Crystal & Symmetry & Case & Theory & Remark & Result \\
\hline
CuGaF2Cl2 & P4mm & on the lattice of CuInF2Cl2 & PBE+D3(BJ) & - & average nearest-neighbor distance 2.162 Å \\
Hf$_4$Zr$_3$Sn & Pmm2 & -1.5% strain along [010], no Poisson relaxation & DFT (PBEsol) & - & average nearest-neighbor distance 3.051 Å; minimum first-shell distance around Hf 3.022 Å; maximum distance from Hf to its first-shell neighbors 3.192 Å \\
In3AlO6 & R3 & +1.8% shear strain between [1-100] and [0001] & DFT (PBE) & - & average nearest-neighbor distance 2.014 Å; minimum first-shell distance around In 2.124 Å; maximum distance from In to its first-shell neighbors 2.337 Å \\
GST124 (GeSb$_2$Te$_4$) & - & free-standing 2D crystal, uniaxial Δa/a$_0$ = +4%, with a the shortest lattice vector & DFT (PBE) & - & average nearest-neighbor distance 2.974 Å; thickness between the outermost atoms 10.99 Å; minimum first-shell distance around Ge 2.814 Å; maximum distance from Ge to its first-shell neighbors 2.873 Å; in-plane strain perpendicular to the loading direction -0.996 % \\
Ru2Co3Cu5 & P-6m2 & +2% biaxial strain in the (10-10) plane, other dimensions held & DFT (PBE) & - & average nearest-neighbor distance 2.585 Å; minimum first-shell distance around Cu 2.606 Å; maximum distance from Cu to its first-shell neighbors 2.657 Å \\
AlGa3O6 & Cm & +1.5% biaxial strain in the (001) plane, other dimensions held & DFT (PBEsol) & - & average nearest-neighbor distance 1.871 Å; minimum first-shell distance around O 1.843 Å; maximum distance from O to its first-shell neighbors 2.096 Å \\
Cd$_5$PbS$_6$ & Cm & using the Cd$_5$HgS$_6$ cell parameters & r2SCAN meta-GGA & - & average nearest-neighbor distance 2.523 Å; average of the 4 shortest interatomic distances from the Pb site 2.779 Å \\
Hf3GeO8 & Amm2 & - & DFT (PBE) & doubtful & average nearest-neighbor distance 1.975 Å; average of the 4 shortest interatomic distances from the Ge site 1.922 Å \\
W3MoS8 & Imm2 & +2.25% biaxial strain in the (010) plane, other dimensions held & PBE+D3(BJ) & - & average nearest-neighbor distance 2.420 Å; minimum first-shell distance around S 2.413 Å; maximum distance from S to its first-shell neighbors 2.425 Å \\
InAlO$_3$ & R32 & +3% strain along [1$\bar{1}$00], no Poisson relaxation & DFT (PBEsol) & - & average nearest-neighbor distance 1.983 Å; minimum first-shell distance around O 1.924 Å; maximum distance from O to its first-shell neighbors 2.110 Å \\
RuPdNi$_2$Ge$_4$ & Pm & +2.25% biaxial strain parallel to (100), zero out-of-plane strain & DFT (PBE) & - & average nearest-neighbor distance 2.460 Å; minimum first-shell distance around Ru 2.412 Å; maximum distance from Ru to its first-shell neighbors 2.607 Å \\
HfNi$_2$ & Immm & using the VNi$_2$ cell parameters & DFT (PBEsol) & - & average nearest-neighbor distance 2.439 Å; average of the 12 shortest interatomic distances from the Hf site 2.511 Å \\